Calculated properties

ZrCo₂Ni₄ intermetallic [I4/mmm], (101) facet, 7.3 Å slab | PBEsol | magnetic moment per atom: 0.63 Bohr magnetons per atom
RhPtNi₂ intermetallic [P4mm], (110) facet, 7.5 Å slab | PBEsol (remark: doubtful) | magnetic moment per atom: 0.54 Bohr magnetons per atom
NiCo2Pt [P3m1] | TM | magnetic moment per atom: 1.12 Bohr magnetons per atom
Fe₃Ir₈ intermetallic, (100)-oriented film, approximately 8 Å thick, {510} in cubic notation | PBEsol | magnetic moment per atom: 0.74 Bohr magnetons per atom
Fe4CoSb4 [I4/m] | r2SCAN | magnetic moment per atom: 1.23 Bohr magnetons per atom
cobalt indium oxide (Co₃In₂O₈) [C2/m], (110) facet, 14.8 Å slab | r2SCAN | magnetic moment per atom: 0.18 Bohr magnetons per atom
PdNi₅ intermetallic [P3̄m1], (101̄0) facet, 8.8 Å slab | PBEsol | magnetic moment per atom: 0.62 Bohr magnetons per atom
UHg₂ intermetallic [P6/mmm], (101̄0) facet, 8.8 Å slab | MS-B86bl | magnetic moment per atom: 1.30 Bohr magnetons per atom
Mn₂Ga₅ intermetallic [P4/mbm], (100) facet, 8.7 Å slab | BEEF-vdW | magnetic moment per atom: 0.74 Bohr magnetons per atom
Al1 Ga3 In1 Ir1 Nd1 [Fmmm] | r2SCAN (remark: not the ground state) | magnetic moment per atom: 0.46 Bohr magnetons per atom
ScHfRhCo intermetallic [F4̄3m], (110) facet, 8.9 Å slab | HISS | magnetic moment per atom: 0.14 Bohr magnetons per atom
Co₂In₃AgCu₄ intermetallic [Amm2] | TM | magnetic moment per atom: 0.34 Bohr magnetons per atom